GFN1-xTB (tight binding) run on NiAs-type AlAs (P63/mmc, No. 194) (remark: doubtful: it relaxed to a cell whose proportions differ from the given one's by over 8%) finished: ΔE relative to the ZB phase = -41.02 meV/atom
MACE-MPA-0 (machine-learned potential) run on BeO (Fm-3m) finished: ΔE relative to the ZB phase = 504.0 meV/atom
LAK run on orthorhombic SiGe (Pmma, No. 51) finished: ΔE relative to the ZB phase = -13.99 meV/atom
PET-OMAD-S (machine-learned potential) run on B1 BeTe finished: ΔE relative to the ZB phase = 428.3 meV/atom